Simulation summary

A surface Hf atom (bonded to 6 O, and to N of the adsorbate; 2.0 Å below the adsorbate-free surface's top heavy atom) beside intact adsorbed aniline on hydroxylated monoclinic HfO2(-111), with 2.3 terminal OH, 2.3 bridging OH and 2.3 H2O per nm² (coverage 0.76 per nm²) was studied in r2SCAN ΔSCF on r2SCAN+rVV10 geometries (remark: its lab check passed, but had no case like this; less sure for a transition metal in a compound), where its binding energy offset of the hafnium 4f7/2 photoemission peak from the substrate's own peak equals 0.18 eV, its initial-state contribution to the substrate-referenced hafnium 4f7/2 binding-energy shift equals 0.15 eV and its final-state term of ΔE_B(Hf 4f7/2) relative to the substrate peak equals 0.03 eV.